{"compound": "clean Mo(110) surface", "system": "Mo(C6H6)2 adsorbed on a full inhibitor layer of acetylacetone (enol) (bound by Hacac → C5H7O2* + ½ H2; 3.3 per nm²), 10 Pa gas pressure, 1.54 nm² cell", "method": "transition-state theory on rev-vdW-DF2//r2SCAN+rVV10", "remark": "not checked against measurements; a structure isn't fully relaxed; with estimated vibrations", "log10 of the equilibrium fractional coverage by the intact molecule, ignoring reactions (250 °C)": -8.9}
{"compound": "MoH2Cp adsorbed on Si-terminated Mo5Si3(110)", "method": "rev-vdW-DF2", "remark": "this method missed its lab check", "formation energy (against Mo(s), CH4(g) and H2(g)) [eV]": 3.54}